Task: estimate the DFT-PBE result for GeZrO4 [P-4m2] (on the lattice of HfZrO4).
Answer: theoretical smallest direct gap 0.230 eV